First-principles data

V$_{5}$Se$_{4}$ in #12; r2SCAN; bulk modulus 61 GPa
CoMoSeO6 in P21212; r2SCAN+U+rVV10; formation energy -1.40 eV per atom
Sr2Bi2Te5 in P-3m1; r2SCAN; density 6.13 g/cm³; energy above competing phases 36 meV/atom; cohesive energy 3.19 eV/atom
ordered BeTe$_{0.75}$Se$_{0.25}$ in #115; r2SCAN+rVV10; shear modulus 46 GPa; Young's modulus 111 GPa
TlSmS$_{2}$ in #166; r2SCAN+rVV10; bulk modulus 51 GPa
LiMgBN$_{2}$ in #119; the study of doping limits (r2SCAN, against HSE06's band edges); n-type doping limit below the conduction-band bottom -0.15 eV; p-type doping limit above the valence-band top 1.84 eV
CsU$_{3}$O$_{9}$ in #191; HSE06; theoretical band gap 0.00 eV
(010) BaCu$_{2}$SnS$_{4}$ surface in #23; r2SCAN; ionization energy 5.38 eV